monoclinic HfTaNbSi6 in P2
functional: r2SCAN+D3(BJ)
near-Fermi-level density of states (DOS, window half-width ≈ 0.2 eV): 0.206 states/eV per atom

rhombohedral ScZrPSe in R3m
functional: r2SCAN
near-Fermi-level density of states (DOS, window half-width ≈ 0.2 eV): 0.291 states/eV per atom
avg. Fermi velocity vF: 3.319 10⁵ m/s
ħω_p (directional average): 2.145 eV
bare in-plane plasma frequency ωp,ab: 2.429 eV
ωp ∥ c: 1.415 eV
orientation-averaged ρλ product: 44.02 10⁻¹⁶ Ω m²

In4GaP4Bi in Imm2
functional: optB86b-vdW
near-Fermi-level density of states (DOS, window half-width ≈ 0.2 eV): 0.086 states/eV per atom

hexagonal ZrNiAl in P63/mmc
functional: r2SCAN
near-Fermi-level density of states (DOS, window half-width ≈ 0.2 eV): 0.496 states/eV per atom
ħω_p (directional average): 4.377 eV
bare in-plane plasma frequency ωp,ab: 3.759 eV
ωp ∥ c: 5.405 eV
orientation-averaged ρλ product: 13.20 10⁻¹⁶ Ω m²
product of resistivity and electron mean free path in the ab plane: 16.83 10⁻¹⁶ Ω m²

Ti2InC in P63/mmc
functional: LDA
near-Fermi-level density of states (DOS, window half-width ≈ 0.2 eV): 0.317 states/eV per atom

hexagonal ditantalum nitride in P63/mmc
functional: LDA
near-Fermi-level density of states (DOS, window half-width ≈ 0.2 eV): 0.483 states/eV per atom

orthorhombic BaCaCu4Si4 in Cmmm, on the lattice of BaCaAu4Si4
functional: r2SCAN
near-Fermi-level density of states (DOS, window half-width ≈ 0.2 eV): 0.375 states/eV per atom

rhombohedral YC6 in R-3m
functional: HSE06
near-Fermi-level density of states (DOS, window half-width ≈ 0.2 eV): 0.181 states/eV per atom

orthorhombic WPdPt in Cmcm
functional: LDA
near-Fermi-level density of states (DOS, window half-width ≈ 0.2 eV): 0.607 states/eV per atom

tetragonal Au4TeSe5 in I4/m, on the lattice of Ag4TeSe5
functional: WC
near-Fermi-level density of states (DOS, window half-width ≈ 0.2 eV): 0.429 states/eV per atom

orthorhombic AuCu2Al in Pmmm
functional: LDA
near-Fermi-level density of states (DOS, window half-width ≈ 0.2 eV): 0.318 states/eV per atom
avg. Fermi velocity vF: 9.266 10⁵ m/s

orthorhombic Hf4Nb4InGa in Cmmm
functional: PBEsol
near-Fermi-level density of states (DOS, window half-width ≈ 0.2 eV): 0.905 states/eV per atom
VRH shear modulus G: 49.17 GPa
VRH Young's modulus: 131.6 GPa
Poisson's ratio νH in the Hill approximation: 0.338
polycrystalline P-wave velocity: 4.258 km/s
aggregate shear-wave velocity VS: 2.108 km/s